First-principles data

Formula  Space group  System  Functional  Remark  Result
isolated Co adatom on Cu(100) whose top layer contains Pt at a fraction of 1/4  -  -  r2SCAN+rVV10  not checked against measurements; the added element's arrangement is assumed  minimum activation energy for surface diffusion by hopping 0.654 eV; surface exchange barrier 0.987 eV
amorphous Al2O3 with 7.2 OH groups/nm²  -  N atom (bonded to 2 C and Ta, and to Al of the surface) of intact adsorbed Ta(NMe2)5, coverage = 0.45/nm2  r2SCAN ΔSCF on r2SCAN+rVV10 geometries  not checked against measurements; one small patch, and a learned potential made the glass; the surface is metastable, as it has a lower form; partly dissociated, with a bond stretched by over 18%; at best metastable, as a reacted form is lower; a bond of the surface opens  N 1s BE shift, ref. N bonded to 2 C and Ta in gaseous Ta(NMe2)5, averaged over 5 such atoms 0.24 eV; initial-state part of the N 1s shift relative to N bonded to 2 C and Ta in gaseous Ta(NMe2)5, a mean over 5 such atoms 0.63 eV; final-state component of the N 1s XPS shift relative to N with 2 C and Ta neighbors in gaseous pentakis(dimethylamido)tantalum, a mean over 5 such atoms -0.39 eV
hexagonal La2O3  -  substitutional Fe impurity at the La site (FeLa), charge 0, spin 5/2, about C3v symmetry, nucleus: La with 7 O at 2.37 to 2.77 Å, 3.93 Å from the atom with the most spin, mean of 6 alike  DD-PBE0 on HSE06 geometries  hardly checked against measurements for such a metal; the isotropic part lacks core polarization  ¹³⁹La isotropic hyperfine coupling constant 2.90 MHz; lanthanum-139 axial hyperfine parameter b (with A∥ = a + 2b) 0.51 MHz
first intermediate in the aqueous cleavage of the Si-Si bond of Si(OH)3-SiF3 (a cluster model of silicon) by water  -  3 further explicit waters, in pure water, associative path; at this point: adduct  ωB97M-V/SMD//B3LYP-D4  -  WBI(Si–Si_leaving) 0.75; intrinsic atomic orbital (IAO) charge on the Si center 1.52 e; IAO charge on the leaving Si 1.51 e
cubic NiAl  No. 221  off-center C_Ni paired with off-center O_Ni, CsCl-type structure, 108-site supercell, pair separation 2.79 Å (ideal site separation 4.05 Å), 2 shared host neighbours, C coordinated by 1 Ni and 4 Al, O by 4 Al and 1 Ni  DFT-r2SCAN  -  relaxation volume difference ΔΩ_rel (pair minus sum of isolated defects) 0.6 Å3; maximum host-atom displacement 0.33 Å; q_Bader(C) -2.42 e; d_min(C-Ni) 1.93 Å; displacement of C from the ideal lattice site 1.20 Å; q_Bader(O) -1.70 e
hexagonal CdSe  No. 186  Ag replacing Cd at the I_2 fault, (0001) plane,, charge q = -1, vs. the same site in the bulk on the polar fault's lower-energy side  PBEsol on rescaled r2SCAN geometries (VASP)  not checked against measurements; uncertain by about 0.01 eV from the potential step across the fault  segregation energy in a cubic-stacked layer 0.4 Å from the fault centre towards the cation face 0.010 eV; E_site (cubic stacking, 3.1 Å from the fault midplane toward the anion face) 0.038 eV; E_seg (hexagonal stacking, 4.0 Å from the fault midplane toward the cation face) -0.003 eV
amorphous TiB2 with one added Ge atom  -  initial guess: largest voids, structure relaxed, mean across sites  RPBE on r2SCAN geometries  the same calculation in r2SCAN missed its lab check; a learned potential made the glass; other atoms move most in some hops; the glass settled further at some sites; an estimate, as the glass settled further at some sites; some hops end in hardly any well; some hops don't start from their lowest state; single hops understate the barrier to diffusion  E_sol at the TS of the minimum-barrier hop (vs. bulk Ge) 2.82 eV
the reaction CCHCHCHO* + O* → CCHCHCO* + OH* on Pt(111)  -  -  rev-vdW-DF2  -  r(C···H) of the scissile bond in the transition structure 1.19 Å; H–O distance in the transition state, forming bond 1.56 Å; TS imaginary mode frequency with a frozen slab (absolute value) 232 1/cm; net Bader charge of the adsorbate at the transition state -0.94 e; ZPVE correction to the forward barrier height -0.09 eV
wurtzite ZnO  No. 186  Cu–Na defect pair (CuZn–NaZn), charge -1, spin 1/2, about Cs symmetry, nucleus: O with 4 Zn at 1.97 to 1.99 Å, 4.92 Å from the atom with the most spin, mean of 2 alike  PBEsol on HSE06 geometries  -  ¹⁷O Fermi contact term -1.25 MHz; ¹⁷O anisotropic hfi parameter (A∥ − a)/2 -0.90 MHz; e²qQ/h for ¹⁷O 0.13 MHz; site spin magnetisation (Voronoi-cell integration) 0.005 electrons
WS2  -  S knock-on, 2H stacking, PKA with 3 bonded W, 150-atom cell, 0 K, lattice from r2SCAN+rVV10, launched along [0.7 0.3 -1 0.48] (31° from a bonded neighbour), path 0.8 Å from the S atom 4.4 Å in front  r2SCAN molecular dynamics  -  max. PKA displacement (E_PKA = 6.91 eV) 0.92 Å; max. PKA displacement (E_PKA = 11.9 eV) 1.59 Å; max. PKA displacement (E_PKA = 14.3 eV) 2.43 Å; max. PKA displacement (E_PKA = 17.2 eV) 2.73 Å; max. PKA displacement (E_PKA = 20.6 eV) 2.06 Å; max. PKA displacement (E_PKA = 24.8 eV) 2.68 Å
F-43m AlSb with [Te_Sb] = 1.1×10²¹ cm⁻³ (6.25% of Sb sites)  -  periodically repeated neutral impurity, at the pure host's r2SCAN+rVV10 lattice constants, SOC not included  LAK on r2SCAN geometries  not checked against measurements  E_F − E_C (rigid-band approximation, undoped host at the same electron concentration) 0.259 eV; rigid-band density of states at the Fermi level of the undoped host at the same electron concentration 7.8e+21 per eV per cm³
gaseous SnF4  -  name: tin tetrafluoride  G0W0@ωB97X-D3(BJ)//ωB97X-D3(BJ)  -  E_B of occupied level 1 (numbered from the HOMO, degenerate levels grouped) 16.0 eV
the reaction N2H4* + Cl* → NH2NH* + HCl* on Rh(100)  -  -  harmonic transition-state theory on RPBE//rev-vdW-DF2  only an estimate, as no saddle converged; a reactant or product has no intact minimum  log10 of the forward reaction rate per site in s⁻¹ at unit coverages and 200 °C -1.0; log10 of the forward reaction rate per site in s⁻¹ at unit coverages and 300 °C 1.5; log10 of the forward reaction rate per site in s⁻¹ at unit coverages and 400 °C 3.2
amorphous In-Ga-Zn-O (In:Ga:Zn = 3:1:1)  -  In atom (with a share of the trapped electrons; neighbours O at 2.11, 2.16, 2.16 and 2.20 Å; nearest metal Zn at 2.58 Å; 2.67 Å from the defect) at interstitial H (charge -1; as a hydroxyl; nearest metals Ga at 2.5 Å, In at 2.6 Å, In at 2.7 Å, Zn at 2.8 Å and In at 2.8 Å)  DFT-r2SCAN  not checked against measurements; a learned potential made the glass; it may ionize in a larger cell; metals trap two of the electrons, and in HSE06 such forms are almost never as stable as charge +1; without the cell's charged background, about 0.2 eV higher per unit of positive charge; with the core hole its sign may differ  initial-state In 1s core-level binding energy shift relative to the In average in the defect-free film 0.15 eV; In 1s BE shift (initial state only, same atom, defective minus pristine) 0.09 eV
RhAl  Pm-3m  interstitial P, most stable site, P next to 2 Al and 4 Rh, P taken from P2 gas  r2SCAN+rVV10 on rescaled r2SCAN geometries  not checked against measurements; the small cell strains the interstitial, raising its energy  energy of solution ΔE_sol (ZPE not included) 4.84 eV; solution energy with zero-point vibrational energy (ZPVE) evaluated at the r2SCAN level 4.90 eV
sigma-9 (221)[1-10] symmetric tilt grain boundary in bcc W containing Si  -  areal solute density 1/0.90 nm⁻²  RPBE  only its sign in r2SCAN was checked against measurements  Rice-Wang ΔW_sep per solute, most favorable free-surface site on either side of the fracture (< 0 embrittling) -0.32 eV
Si(110) surface with each topmost Si atom bonded to one H atom  -  etch step (*Si)(*SiH)2SiF + HF(g) + NH3(g) → (*SiH)2SiF2 + *SiH + NH3(g) (HF breaking the Si-Si back bond, with NH3 as the proton's relay), 1.25 nm² supercell  r2SCAN+rVV10  this method missed its lab check on barriers; the saddle may be that of another motion  forward barrier from the adsorbed state 1.13 eV; transition-state energy relative to the separated reactants 0.14 eV; reverse activation energy relative to the adsorbed products 1.34 eV; overall reaction barrier, taken as the greatest climb from any state to a later one on the energy profile including desorption 1.13 eV
amorphous In-Ga-Zn-O (In:Ga:Zn = 1:2:1)  -  O atom (bonded to 1 Ga and 2 Zn; to 2 Ga and 2 Zn without the defect; 2.65 Å from the defect) at an O vacancy (charge +2; the missing O was bonded to 2 Ga and 1 Zn; nearest metals Ga at 1.9 Å, Zn at 2.3 Å, Ga at 2.6 Å, Zn at 3.2 Å and Zn at 3.2 Å)  DFT-r2SCAN  such values missed their lab check; a learned potential made the glass; the sign means little, as η is near 1  C_Q (e²qQ/h) of ¹⁷O -4.41 MHz; quadrupolar asymmetry parameter η_Q 0.98
N2O adsorbed on Ir(111) precovered with 1.9 (Cp) per nm²  -  1.61 nm² cell  optB88-vdW//rev-vdW-DF2  the same calculation in rev-vdW-DF2 missed its lab check on clean surfaces; the layer rearranges into a lower form than its reference  E_ads (negative if bound) -0.89 eV
tetragonal Nb4N3  No. 139  vacancy-assisted Pt migration, substitutional on the Nb site, paired with V_Nb  PBEsol on r2SCAN geometries  not checked against measurements; activation energies built on it missed their lab check  activation energy for migration within the (001) plane 3.36 eV; E_m (3D), upper bound 3.99 eV; peak energy of the highest impurity–vacancy exchange step, measured from the most strongly bound impurity–vacancy pair 1.61 eV
polar orthorhombic Hf0.5Zr0.5O2 (space group Pca2₁)  -  (101)-oriented film at -1% epitaxial strain, biaxial, one Hf16Zr16O64 special quasirandom structure, uniform switching through the Pbcm phase, oxygen ions passing through the cation planes  HSE06 on r2SCAN+rVV10 geometries  not checked against measurements  polarisation switching barrier 171.5 meV per formula unit
amorphous InGaZnO4 (cooled at 270 K/ps)  -  In atom (neighbours O at 2.07, 2.12, 2.17, 2.18 and 2.20 Å; nearest metal In at 3.29 Å; 6.44 Å from the defect) at an O vacancy holding one H (charge 0; as H on metal; the missing O was bonded to 2 In and 1 Zn; nearest metals In at 2.0 Å, Zn at 2.1 Å, In at 2.6 Å, Ga at 3.2 Å and Ga at 3.3 Å)  LAK on r2SCAN geometries  not checked against measurements; a learned potential made the glass; it may ionize in a larger cell; the isotropic part lacks core polarization; this form is never the stable one in HSE06  isotropic hyperfine interaction with the indium-115 nucleus 214 MHz; A_min(¹¹⁵In) (hyperfine principal value of smallest magnitude) 211 MHz; A_mid(¹¹⁵In) (hyperfine principal value of intermediate magnitude) 211 MHz; A_max(¹¹⁵In) (hyperfine principal value of largest magnitude) 219 MHz
SiHI2 adsorbed on silicon-terminated PtSi(011) (lattice axes b < a < c) with a precoverage of 10.1 F per nm²  -  1.58 nm² surface supercell  rev-vdW-DF2  the surface itself rearranges; the layer rearranges into a lower form than its reference; an adsorbed state may be short-lived; the layer has a lower arrangement that the search missed; may include a further rebuilding of the surface  shortest bond from adsorbate Si to surface Si 2.43 Å; longest I-Si bond length in the adsorbate 2.45 Å; internal Si-H bond length of the adsorbate 1.49 Å
F-terminated m-HfO2(-111) (18.3 F nm⁻²)  -  ligand transfer F* + AlCl3 → Cl* + AlFCl2, which hands Cl to a top Hf atom (originally bonded to 5 F and 3 O), surface unit cell of 1.31 nm²  rev-vdW-DF2//r2SCAN+rVV10  not checked against measurements; the starting site has a lower form; the surface is metastable, as it has a lower form  E(most strongly bound state found) − E(separated reactants) -1.40 eV
non-crystalline Ga-Zn oxide of metal composition Ga:Zn = 1:2  -  O atom (neighbours Ga at 1.83 Å (which has 4 O), Ga at 1.84 Å (4 O), Zn at 1.97 Å (4 O)), melt-quench model no. 2, without defects, 1 eV smearing, energy calibration from the experimental ZnO peak position  r2SCAN with a full core hole  not checked against measurements; a learned potential made the glass  σ_peak (O K-edge absorption, 1st of 3 peaks) 1.07 Mb; absolute height of the 2nd of 3 peaks in the oxygen K-edge absorption spectrum 1.00 Mb; O K-edge absorption cross section at the 3rd of 3 peaks 0.49 Mb
WS2/MoS2/WS2 trilayer with AbA BcB CbC stacking (bottom to top)  -  atomic planes listed from the bottom, A/B/C for anions, layers strained to share one in-plane unit cell  optB86b-vdW  not checked against measurements; this method probably binds layers somewhat too strongly  per-interface interlayer cohesive energy 25.27 meV/Å^2
4H-SiC(000-1), with one H on each top C atom  -  etch step H(g) → H (on the site's own C), with the surface's Si-C (the named bond) parted, which frees CH4 (the first reaction of H• near the C-Si back bond of (*Si)CH3; once the site has reacted with 2 H2), 0.98 nm² cell  r2SCAN+rVV10  on the hexagonally stacked one of this polytype's two terraces  zero-point energy correction to the barrier relative to the adsorbed reactant 0.02 eV; ΔZPE (separated reactants → TS) 0.05 eV; zero-point energy correction to the adsorption energy prior to reaction 0.03 eV; ZPE(product) − ZPE(separated reactants) 0.18 eV
zinc-blende ZnS(110), with one H2S for each top Zn, a third of them split into SH and H  -  O atom (in HO2; bonded to H and O; donating an H bond to S) of reacted O3 (split into HO2 (with H from the slab, on S) and HOS (with SH from the slab, on Zn)), coverage 0.82 per nm²  PBEsol ΔSCF on r2SCAN+rVV10 geometries  not checked against measurements; the surface is metastable, as it has a lower form; other products may be lower; less sure, as electrons probably drifted into a level that the hole pulls down  ΔE_B(O 1s) vs. gaseous O3 (O bonded to 2 O) -9.49 eV
Al(CH3)3* → Al(CH3)2* + CH3* over CoAl(110) terminated by Al and Co, CH2CHCH2 precoverage 3.3 nm⁻²  -  0.91 nm² surface supercell  optB88-vdW//rev-vdW-DF2  this method puts whole depositions too far uphill  reaction energy for separately adsorbed reactants and products -0.92 eV
α-cristobalite SiO2(101) surface with 4.9 single silanol groups/nm²  -  reaction O-WF3(OH)2* + H2O → O-WF2(OH)3* + HF (co-reactant's ligand exchange; following O-H* + WF6 → O-WF5* + HF and then O-WF5* + H2O → O-WF4(OH)* + HF and then O-WF4(OH)* + H2O → O-WF3(OH)2* + HF; the grafted W is bonded to one O of the surface), 1.63 nm² surface cell  HSE06-D3(BJ)//r2SCAN+rVV10  -  computed thin-slab band gap with surface states for the starting surface 5.52 eV; highest occupied orbital energy E_HOMO of the unreacted slab (vacuum level at zero) -9.49 eV; vacuum-aligned lowest empty level of the slab before the surface reaction -3.97 eV; computed energy gap of the thin slab including surface states at the reaction's saddle point 4.97 eV; computed HOMO–LUMO gap of the thin slab after reaction (including surface states, any gaseous by-product removed) 5.19 eV; post-reaction HOMO level of the slab relative to E_vac (any gaseous by-product removed) -8.94 eV
phosphosilicate glass with one P to eight Si (modelled as Si32P4O74)  -  reaction P-O + H2S → P-SH + H-O of one molecule with one P-O bond, at one 1.55 Å bond picked as typical, with the attacked P bonded to 4 O, and the leaving O to 1 P and 1 Si at an angle of 152° to the bond  r2SCAN on r2SCAN+rVV10 geometries  not checked against measurements; the glass is a bond-switching model  encounter complex energy relative to the infinitely separated molecule and glass 0.34 eV
Ni in place of one Mo atom 1.4 Å below the Mo(100) surface  -  -  rev-vdW-DF2  this method missed its lab check on pure metals  substitution energy E_sub (Ni from FM bulk Ni, Mo to bulk Mo) 0.51 eV